First-principles data

r2SCAN run on rhombohedral Sc4Ru2CuAl in R-3m finished: electronic density of states at the Fermi level N(EF) = 0.51 per eV per atom
r2SCAN run on monoclinic TiTaNb2Mo in P21/m finished: electronic density of states at the Fermi level N(EF) = 1.04 per eV per atom
r2SCAN run on Ba2Au2SnP in P-6m2 finished: electronic density of states at the Fermi level N(EF) = 0.49 per eV per atom
r2SCAN run on cubic Ba6In2N in Fm-3m finished: electronic density of states at the Fermi level N(EF) = 0.65 per eV per atom
r2SCAN run on tetragonal ordered Zr0.5Ti2.5Ru2 in P4/mmm finished: electronic density of states at the Fermi level N(EF) = 0.41 per eV per atom
r2SCAN run on tetragonal TbCu2Si2 in I4/mmm finished: electronic density of states at the Fermi level N(EF) = 0.23 per eV per atom
r2SCAN run on tetragonal BaCa2LaCu in P4/mmm finished: electronic density of states at the Fermi level N(EF) = 1.11 per eV per atom
r2SCAN run on hexagonal ordered Ba0.5Ca0.5Au2 in P6/mmm finished: electronic density of states at the Fermi level N(EF) = 0.28 per eV per atom